Calculated properties

Q: What does DFT-PBEsol give for BaGa2 [P4/nmm]?
A: The density of states N(E) averaged over approximately EF ± 0.4 eV is 0.315 states/eV per atom.

Task: estimate the DFT-PBEsol result for Ga incorporated on the Si sublattice (Ga_Si) (site 2 of 3) in Pt2Pd2GeSi3 [Pm] (x_Ga = 16.7%).
Answer: density of states N(E) averaged over approximately EF ± 0.4 eV 0.240 states/eV per atom

Task: estimate the DFT-r2SCAN result for NbWS4 [P-6m2].
Answer: density of states N(E) averaged over approximately EF ± 0.4 eV 0.350 states/eV per atom

Task: estimate the DFT-PBE result for a neutral Si interstitial in ZrTiSi2 [Pmn21] (32-atom cell).
Answer: density of states N(E) averaged over approximately EF ± 0.4 eV 0.434 states/eV per atom

Q: What does DFT-PBEsol give for Ag incorporated on the Cu sublattice (Ag_Cu) (site 2 of 2) in Cu3CdAl8 [Cmmm] (1 in every 6 substituted)?
A: The density of states N(E) averaged over approximately EF ± 0.4 eV is 0.272 states/eV per atom.

Task: estimate the DFT-PBE result for Li substituting for Hg in HgGeN2 [P3m1] (25% Li).
Answer: density of states N(E) averaged over approximately EF ± 0.4 eV 0.252 states/eV per atom

Q: What does DFT-r2SCAN give for a neutral missing Sn atom (v_Sn) in A15 niobium stannide (32 atoms per supercell)?
A: The density of states N(E) averaged over approximately EF ± 0.4 eV is 1.103 states/eV per atom.

Q: What does DFT-r2SCAN give for Ag incorporated on the Ni sublattice (Ag_Ni) (next to 4 Fe, 4 Mn and 4 Ni) in Mn2Fe3Ni7 [Fmmm] (x_Ag = 14.3%)?
A: The density of states N(E) averaged over approximately EF ± 0.4 eV is 0.644 states/eV per atom, the spin polarization near the Fermi level is -56.55 %, the cell spin magnetic moment is 21.15 Bohr magnetons and the largest atomic spin magnetic moment is 3.680 Bohr magnetons.

Q: What does TPSS give for W2Ti2C3Si [P-3m1]?
A: The density of states N(E) averaged over approximately EF ± 0.4 eV is 0.396 states/eV per atom.

Task: estimate the DFT-PBEsol result for TiO [P63/mmc].
Answer: density of states N(E) averaged over approximately EF ± 0.4 eV 0.434 states/eV per atom

Q: What does DFT-r2SCAN give for a neutral Ga vacancy in LuGa3 [Pm-3m] (32-atom cell) (remark: doubtful)?
A: The density of states N(E) averaged over approximately EF ± 0.4 eV is 0.346 states/eV per atom.

Q: What does r²SCAN+rVV10 give for a neutral missing O atom (v_O) in AuInO2 [R-3m] (28 atoms per supercell)?
A: The density of states N(E) averaged over approximately EF ± 0.4 eV is 0.007 states/eV per atom.

Q: What does optB88-vdW give for In incorporated on the Sn sublattice (In_Sn) in SnPtSe4 [P-3m1] (1 in every 4 substituted)?
A: The density of states N(E) averaged over approximately EF ± 0.4 eV is 0.207 states/eV per atom.

Task: estimate the DFT-r2SCAN result for a neutral missing Mo atom (v_Mo) (site 4 of 5) in TaWMo5P7 [P3m1] (42 atoms per supercell).
Answer: density of states N(E) averaged over approximately EF ± 0.4 eV 0.391 states/eV per atom

Task: estimate the PBE+D3(BJ) result for a neutral Mo-on-Zr antisite in ZrMoS4 [P-6m2] (24-atom cell).
Answer: density of states N(E) averaged over approximately EF ± 0.4 eV 0.324 states/eV per atom

Task: estimate the MS2 result for Bi incorporated on the S sublattice (Bi_S) (site 2 of 4) in MoSTe [P3m1] (x_Bi = 25%).
Answer: density of states N(E) averaged over approximately EF ± 0.4 eV 0.283 states/eV per atom

Task: estimate the rev-vdW-DF2 result for a neutral Pd-on-Au antisite defect (Pd_Au) in Pd2Au [Immm] (27 atoms per supercell) (remark: doubtful).
Answer: density of states N(E) averaged over approximately EF ± 0.4 eV 1.124 states/eV per atom

Task: estimate the DFT-PBEsol result for a neutral Sn-on-C antisite defect (Sn_C) (site 2 of 3) in SnSi4C3Ge2 [P3m1] (30 atoms per supercell).
Answer: density of states N(E) averaged over approximately EF ± 0.4 eV 0.145 states/eV per atom

Q: What does GFN1-xTB (tight binding) give for Si7C [P-43m]?
A: The density of states N(E) averaged over approximately EF ± 0.4 eV is 0.214 states/eV per atom, the highest Γ-point phonon frequency of the simulation cell is 465.9 cm^-1 and the mixing enthalpy (reference states: C and Si, both in space group Fd-3m) is 172.7 meV/atom.

Q: What does DFT-r2SCAN give for a neutral P-on-Ta antisite (site 1 of 3) in TaNbP2 [Cm] (36-atom cell)?
A: The density of states N(E) averaged over approximately EF ± 0.4 eV is 0.312 states/eV per atom.

Q: What does DFT (LDA) give for a neutral missing S atom (v_S) (site 6 of 8) in Zr2WMoS8 [P3m1] (36 atoms per supercell)?
A: The density of states N(E) averaged over approximately EF ± 0.4 eV is 0.273 states/eV per atom.

Task: estimate the DFT-PBE result for a neutral W-on-Ti antisite defect (W_Ti) (site 2 of 2) in TiWN2 [Cm] (24 atoms per supercell).
Answer: density of states N(E) averaged over approximately EF ± 0.4 eV 0.209 states/eV per atom

Q: What does DFT-r2SCAN give for AuBe [P2_13]?
A: The density of states N(E) averaged over approximately EF ± 0.4 eV is 0.223 states/eV per atom.

Task: estimate the DFT-PBEsol result for Fe incorporated on the Ni sublattice (Fe_Ni) in L10 NiZn (x_Fe = 12.5%).
Answer: density of states N(E) averaged over approximately EF ± 0.4 eV 0.507 states/eV per atom, spin polarization near the Fermi level -29.43 %, cell spin magnetic moment 1.801 Bohr magnetons and largest atomic spin magnetic moment 2.090 Bohr magnetons

Q: What does DFT-PBEsol give for Cr incorporated on the Fe sublattice (Cr_Fe) in Fe2Co4InAl [R-3m] (x_Cr = 25%) (remark: doubtful: the average over energy may be far from the value at the Fermi level itself, and can even change the other way)?
A: The density of states N(E) averaged over approximately EF ± 0.4 eV is 0.621 states/eV per atom and the spin polarization near the Fermi level is 20.24 %.

Task: estimate the DFT-PBE result for Al incorporated on the Ni sublattice (Al_Ni) in FeCo2Ni [Cmmm] (x_Al = 25%).
Answer: density of states N(E) averaged over approximately EF ± 0.4 eV 1.136 states/eV per atom, spin polarization near the Fermi level -57.97 %, cell spin magnetic moment 23.96 Bohr magnetons and largest atomic spin magnetic moment 2.556 Bohr magnetons

Q: What does r²SCAN+D3(BJ) give for Cl incorporated on the Te sublattice (Cl_Te) (next to 1 Hf and 2 Ti) in HfTiSe2Te2 [Pm] (1 in every 8 substituted)?
A: The density of states N(E) averaged over approximately EF ± 0.4 eV is 0.411 states/eV per atom.

Q: What does optB88-vdW give for C substituting for B in Mo3B [Cmcm] (1 in 6)?
A: The density of states N(E) averaged over approximately EF ± 0.4 eV is 0.671 states/eV per atom.

Q: What does PBE+D3(BJ) give for Mo4Se3Te5 [Pm]?
A: The density of states N(E) averaged over approximately EF ± 0.4 eV is 0.347 states/eV per atom.

Task: estimate the LAK result for a neutral missing Al atom (v_Al) (site 6 of 6) in Ta2WMoAl12 [Pmmm] (32 atoms per supercell) (remark: doubtful).
Answer: density of states N(E) averaged over approximately EF ± 0.4 eV 0.167 states/eV per atom

Q: What does rev-vdW-DF2 give for Mg incorporated on the Li sublattice (Mg_Li) in lithium aluminide [I4_1/amd] (-0.75% (001) epitaxial strain, dopant fraction 1/16)?
A: The density of states N(E) averaged over approximately EF ± 0.4 eV is 0.203 states/eV per atom.

Q: What does DFT (LDA) give for Zr substituting for Hf in HfFe2 [Fd-3m] (25% Zr)?
A: The density of states N(E) averaged over approximately EF ± 0.4 eV is 1.240 states/eV per atom, the spin polarization near the Fermi level is -13.95 %, the cell spin magnetic moment is 7.449 Bohr magnetons and the largest atomic spin magnetic moment is 1.070 Bohr magnetons.